DFT results

[RPBE on r2SCAN geometries] titanium monocarbide (space group Fm-3m, cubic), W solute, chemical potentials bounded by the elemental phases or spontaneous vacancy formation, competing compounds not considered (remark: the same calculation in r2SCAN missed its lab check; this route is in doubt): activation energy for Ti-vacancy-mediated diffusion at equilibrium under Ti-rich conditions, referenced to the most stable site = 9.53 eV, C-rich equilibrium activation enthalpy of diffusion via V_Ti, with its most stable site as the zero of energy = 9.03 eV
[HISS] interstitial O in amorphous Ga-Zn oxide (Ga:Zn = 1:2), at a site where it rests at charge 0 as a peroxide ion, with O bonded to Ga at 1.89 Å, Zn at 2.03 Å, and O bonded to Zn at 2.05 Å, Zn at 2.23 Å, Zn at 2.24 Å, Fermi level at the conduction band minimum, against ½O2 (remark: a learned potential made the glass; not checked against measurements, and a related check on crystals missed; a single hole may be bound too weakly; one site in one model): formation energy in charge state -1 = -1.01 eV